When an O atom (bonded to 3 Ga; 3.33 Å from the defect) at an O vacancy (charge 0; the missing O was bonded to 3 Ga; nearest metals Ga at 1.6 Å, Ga at 2.0 Å, Ga at 2.1 Å, In at 3.3 Å and Ga at 3.4 Å) in indium gallium oxide (amorphous, 1 In per 2 Ga) is calculated with HSE06 on r²SCAN geometries (remark: such values missed their lab check; a learned potential made the glass; includes a lasting rearrangement of the glass), the ¹⁷O QCC (C_Q) is 6.44 MHz.

We ran r²SCAN on C on O's site with added H near the interface of amorphous SiO2 on amorphous InGaZnO4 (2.2 Å into the amorphous InGaZnO4 from interface 2) (remark: one site in one model; one charge is only metastable; the glass itself may hold the carrier; includes a wider rearrangement of the stack; an unsure charge correction; the same calculation in HSE06 missed its lab check) and found that its (+3/+2) charge transition level above the VBM of amorphous InGaZnO4 is 2.30 eV.

We ran r²SCAN+rVV10//rev-vdW-DF2 on the reaction SiCl3OC(CH3)(CHC(CH3)(O))* → SiCl2OC(CH3)(CHC(CH3)(O))* + Cl* on Ni/Si-terminated NiSi(010) (axes b < a < c) (remark: the same calculation in rev-vdW-DF2 missed its lab check) and found that its E_TS relative to the gas-phase reactant is -2.09 eV.

We ran CCSD(T) with measured sublimation enthalpies and rev-vdW-DF2's formation energy of the solid on the reaction WCl5(g) + 9/2 SiH2Cl2(g) → WSi2(s) + 5/2 SiCl2(g) + 9 HCl(g) and found that its 298 K reaction enthalpy is 5.35 eV.

When ordinary-density a-SiO2 from a bond-switching model, with one extra Ag atom (charge 0, mean over cells) is calculated with r²SCAN (remark: not checked against measurements; the glass is a bond-switching model; a lower path may be missing), the E_m (10 Å, from lowest-energy site) is 0.72 eV.

When the Ca_{Al}–Si_{Al} complex in α-Al2O3 (charge -1, spin 1/2, about C1 symmetry) is calculated with PBEsol on HSE06 geometries (remark: this charge is never the stable one), the total aluminum spin population is 0.06 electrons, the total calcium spin population is 0.00 electrons, the total oxygen spin population is 0.48 electrons and the total silicon spin population is 0.46 electrons.

We ran rev-vdW-DF2 on an ordered monolayer of the amine C8H19N (R-NH2 → RNH2*, R = octyl) on clean Pd(111) single-crystal surface (3.81 molecules per nm², 1 per cell) (remark: this kind of calculation missed its lab check; r2SCAN+rVV10's magnetism here may be an artefact; such changes were mostly too negative) and found that its work function shift relative to the uncoated surface is -2.74 eV.

When the N_{O}–N_{O} complex in α-quartz GeO2 in P3121 (charge -1, spin 1/2, about C1 symmetry, nucleus: Ge with 3 O at 1.74 to 1.77 Å and 1 N at 1.81 Å, 1.81 Å from the atom with the most spin) is calculated with DD-PBE0 on HSE06 geometries (remark: this charge is never the stable one; the isotropic part lacks core polarization), the ⁷³Ge Fermi contact hyperfine interaction is 23.6 MHz and the ⁷³Ge dipolar hyperfine constant T (A∥ = a_iso + 2T) is 0.63 MHz.

We ran ωB97M-V/SMD//B3LYP-D4 on the Hf–O bond-breaking reaction between HF2⁻ and HfF3-OSi(OH)3 (hafnium silicate in the cluster approximation) under aqueous conditions (3 further explicit waters, etchant at 1 mol/L, a path on which the metal first binds the new group) (remark: this method missed its lab check; includes the metal's uptake of water; the metal may hold too few waters; forms with a further bridge, which can be much lower, were left out) and found that its ΔG‡ of TS2 (Hf–F bond making with H transfer, 25 °C) measured from the separated reactants is -80.9 kJ/mol, its ΔG(separated reactants → Int2) at 25 °C, with the bond still intact and a new ligand other than water on the metal is -125.1 kJ/mol and its ΔG(separated reactants → Int3, 25 °C) with the bond unbroken and a new metal-bound group other than H₂O is -134.6 kJ/mol.

When the gas-phase protolysis NiH(tmeda)Cl + H2 → NiH2(tmeda) + HCl (tmeda: tetramethylethylenediamine) is calculated with r²SCAN-D4//ωB97X-D3(BJ) (remark: the same calculation in ωB97M-V missed its lab check on activation energies; the saddle lies below the separated products; a ground state's spin is unsure), the enthalpic barrier at 298 K from infinitely separated reactants along the singlet reaction path is 49.3 kJ/mol.

We ran r²SCAN+rVV10//rev-vdW-DF2 on HCOOH* dissociation into HCOO* + H* on the Mo(110) surface at an acac coverage of 2.3 nm⁻² (1.75 nm² cell, acac: acetylacetonate) (remark: the same calculation in rev-vdW-DF2 missed its lab check on clean surfaces' barriers; the layer has a lower arrangement that the search missed) and found that its forward barrier E_a,fwd, referenced to the adsorbed reactant is 0.19 eV and its E_a of the reverse step, with the products adsorbed apart as the reference is 1.70 eV.

When the Ga_{Al}–Zr_{Al} complex in wurtzite AlN (charge 0, spin 1/2, about Cs symmetry, nucleus: Al with 4 N at 1.87 to 1.93 Å, 2.93 Å from the atom with the most spin, mean of 2 alike) is calculated with HSE, the ²⁷Al nuclear quadrupole coupling constant (NQCC) is -4.15 MHz, the electric field gradient asymmetry parameter is 0.54, the spin-up minus spin-down electron count in the atom's Voronoi cell is 0.022 electrons, the integrated p spin density inside the atomic PAW sphere is 0.001 electrons and the N_d↑ − N_d↓ in the atom's PAW sphere is 0.003 electrons.